## LiOsO4 [P2/c]
r2SCAN+rVV10 results
remark: the magnetic order is undecided
largest atom-resolved magnetic moment: 0.06 μB
saturation magnetization: 0.01 T
unsigned degree of spin polarisation at EF: 5 %
magnetic energy difference ΔE = E_other − EFM (lowest-energy other order): 0.0 meV per magnetic atom

## CoB (cobalt monoboride) [I41/amd]
r²SCAN results
remark: the magnetic order is undecided
largest atom-resolved magnetic moment: 0.34 μB
saturation magnetization: 0.23 T
unsigned degree of spin polarisation at EF: 26 %
magnetic energy difference ΔE = E_other − EFM (lowest-energy other order): 1.8 meV per magnetic atom

## MnFeAsO6 [P-421m]
r²SCAN results
largest atom-resolved magnetic moment: 3.83 μB
saturation magnetization: 0.00 T
magnetic energy difference ΔE = E_other − EFM (lowest-energy other order): -82 meV per magnetic atom

## Ruddlesden-Popper Sr2MnO4
r2SCAN+U results
largest atom-resolved magnetic moment: 2.55 μB
saturation magnetization: 0.00 T
magnetic energy difference ΔE = E_other − EFM (lowest-energy other order): -57 meV per magnetic atom
lab value: ordered moment = 2.42 μB (K2NiF4 type, for Mn, along c, neutron diffraction)

## Ba3SnN [P4/mmm]
GGA-PBE results
largest atom-resolved magnetic moment: 0.26 μB
saturation magnetization: 0.03 T
unsigned degree of spin polarisation at EF: 28 %
magnetic energy difference ΔE = E_other − EFM (lowest-energy other order): 0.0 meV per magnetic atom

## LiCa2H4 [I4/mmm]
r²SCAN results
largest atom-resolved magnetic moment: 0.11 μB
saturation magnetization: 0.14 T
unsigned degree of spin polarisation at EF: 91 %
magnetic energy difference ΔE = E_other − EFM (lowest-energy other order): 70 meV per magnetic atom

## K2FeTcS4 [P4222]
r2SCAN+rVV10 results
remark: the magnetic order is undecided
largest atom-resolved magnetic moment: 2.78 μB
saturation magnetization: 0.06 T
unsigned degree of spin polarisation at EF: 100 %
magnetic energy difference ΔE = E_other − EFM (lowest-energy other order): -69.1 meV per magnetic atom

## Li3MnN2 [Ibam]
r²SCAN results
largest atom-resolved magnetic moment: 2.91 μB
saturation magnetization: 0.21 T
unsigned degree of spin polarisation at EF: 36 %
magnetic energy difference ΔE = E_other − EFM (lowest-energy other order): -115 meV per magnetic atom

## Na13Ca2U2P3 [R-3m]
r²SCAN results
largest atom-resolved magnetic moment: 2.16 μB
saturation magnetization: 0.00 T
unsigned degree of spin polarisation at EF: 0.0 %
magnetic energy difference ΔE = E_other − EFM (lowest-energy other order): -24 meV per magnetic atom

## NiMnTe [F-43m]
GGA-PBE results
largest atom-resolved magnetic moment: 3.87 μB
saturation magnetization: 0.00 T
unsigned degree of spin polarisation at EF: 0.0 %
magnetic energy difference ΔE = E_other − EFM (lowest-energy other order): -32 meV per magnetic atom

## Cs2AgF6 [Cmc21]
r²SCAN results
remark: the magnetic order is undecided
largest atom-resolved magnetic moment: 0.37 μB
saturation magnetization: 0.07 T
magnetic energy difference ΔE = E_other − EFM (lowest-energy other order): 0.0 meV per magnetic atom

## Cs2CoSiO4 [I-4]
r²SCAN results
largest atom-resolved magnetic moment: 2.45 μB
saturation magnetization: 0.00 T
magnetic energy difference ΔE = E_other − EFM (lowest-energy other order): -2 meV per magnetic atom

## FeSi2O5(OH) [C2]
r2SCAN+U results
remark: the magnetic order is undecided
largest atom-resolved magnetic moment: 4.06 μB
saturation magnetization: 0.51 T
magnetic energy difference ΔE = E_other − EFM (lowest-energy other order): 0.0 meV per magnetic atom

## MnS [P4/nmm]
r2SCAN+rVV10 results
largest atom-resolved magnetic moment: 3.99 μB
saturation magnetization: 0.00 T
magnetic energy difference ΔE = E_other − EFM (lowest-energy other order): -373.5 meV per magnetic atom
lab value: MnS (α, Fm-3m): ordered moment = 5 μB (for Mn, low temperature, neutron diffraction)

## Ti7Ta2C6 [R-3]
r²SCAN results
remark: the magnetic order is undecided
largest atom-resolved magnetic moment: 0.14 μB
saturation magnetization: 0.10 T
unsigned degree of spin polarisation at EF: 38 %
magnetic energy difference ΔE = E_other − EFM (lowest-energy other order): 1 meV per magnetic atom

## Zn3MnTe4 [P-43m]
r2SCAN+rVV10 results
largest atom-resolved magnetic moment: 4.34 μB
saturation magnetization: 0.00 T
magnetic energy difference ΔE = E_other − EFM (lowest-energy other order): -12 meV per magnetic atom

## LiFeTiO4 [Imma]
r2SCAN+rVV10 results
largest atom-resolved magnetic moment: 3.86 μB
saturation magnetization: 0.00 T
magnetic energy difference ΔE = E_other − EFM (lowest-energy other order): -45 meV per magnetic atom
lab value: LiFeTiO4 (spinel, Fd-3m): saturation moment per atom = 0.02 μB (quenched from 1000 °C)

## Tl2WCl6 [P4/mnc]
r2SCAN+U+rVV10 results
largest atom-resolved magnetic moment: 1.24 μB
saturation magnetization: 0.00 T
magnetic energy difference ΔE = E_other − EFM (lowest-energy other order): -6 meV per magnetic atom

## MgMnS2 [R-3m]
r²SCAN results
largest atom-resolved magnetic moment: 4.38 μB
saturation magnetization: 0.00 T
magnetic energy difference ΔE = E_other − EFM (lowest-energy other order): -25 meV per magnetic atom

## MnFe7N [I-4m2]
r²SCAN results
largest atom-resolved magnetic moment: 3.55 μB
saturation magnetization: 2.48 T
unsigned degree of spin polarisation at EF: 63 %
magnetic energy difference ΔE = E_other − EFM (lowest-energy other order): 57 meV per magnetic atom

## K3Ag2Cu2O8 [P-1]
r²SCAN results
largest atom-resolved magnetic moment: 0.12 μB
saturation magnetization: 0.05 T
unsigned degree of spin polarisation at EF: 100 %
magnetic energy difference ΔE = E_other − EFM (lowest-energy other order): 28 meV per magnetic atom

## Sr2RhC2 [P-3m1]
r²SCAN results
largest atom-resolved magnetic moment: 0.01 μB
saturation magnetization: 0.02 T
unsigned degree of spin polarisation at EF: 18 %

## Ba4FeO5 [Cmcm]
r2SCAN+U results
largest atom-resolved magnetic moment: 3.35 μB
magnetic energy difference ΔE = E_other − EFM (lowest-energy other order): -52.9 meV per magnetic atom

## KBa2GdSe4 [I4/mmm]
r2SCAN+rVV10 results
largest atom-resolved magnetic moment: 6.99 μB
saturation magnetization: 0.00 T
magnetic energy difference ΔE = E_other − EFM (lowest-energy other order): -4 meV per magnetic atom